DFT results

Compound & Space group & System & Method & Remark & Result \\
\hline
TiNi3Zn2 (10-10) & P-3m1 & t_film = 7.1 Å & PBEsol & - & density of states within about 0.2 eV of the Fermi level 0.783 states/eV per atom \\
Sr2Ir2CuSi3 (010) & Amm2 & t_film = 4.2 Å & LDA & - & density of states within about 0.2 eV of the Fermi level 0.412 states/eV per atom \\
Pd3AgTe (010) & P21/m & t_film = 7.1 Å & r2SCAN+SOC & - & density of states within about 0.2 eV of the Fermi level 0.505 states/eV per atom \\
Ba3Sr4 & I4/mmm & (101) surface, 14.2 Å film & r2SCAN+D4 & - & density of states within about 0.2 eV of the Fermi level 1.458 states/eV per atom \\
Pt4CuSn (100) & C2/m & t_film = 8.8 Å & HSE06 & - & density of states within about 0.2 eV of the Fermi level 0.385 states/eV per atom \\
Fe2CoAl & F-43m & (110) surface, 8.0 Å film & r2SCAN & - & density of states within about 0.2 eV of the Fermi level 0.655 states/eV per atom; spin polarisation near the Fermi level -43.33 %; largest spin moment on one atom 2.925 μB \\
TiTaWAl & - & (110) film, around 12 angstroms thick, outermost aluminum swapped out for silver & LDA & - & density of states within about 0.2 eV of the Fermi level 0.729 states/eV per atom \\
Ta4Ru5Zn & P4/mmm & (110) surface, 6.7 Å film & r2SCAN+SOC & doubtful & density of states within about 0.2 eV of the Fermi level 0.708 states/eV per atom \\
tetragonal CePdAl3 (100) & - & t_film = 4.3 Å & PBEsol & - & density of states within about 0.2 eV of the Fermi level 2.123 states/eV per atom \\
CoNi2Zn (110) & P4/mmm & t_film = 3.6 Å & optPBE-vdW & - & density of states within about 0.2 eV of the Fermi level 0.933 states/eV per atom; spin polarisation near the Fermi level -68.75 %; largest spin moment on one atom 1.852 μB \\
Au5Cu4 (001) & I4/mmm & t_film = 7.3 Å & SG4 & doubtful & density of states within about 0.2 eV of the Fermi level 0.275 states/eV per atom \\
RhCoCu2Al6 (11-20) & P3m1 & t_film = 8.1 Å & HSE06 & doubtful & density of states within about 0.2 eV of the Fermi level 0.345 states/eV per atom \\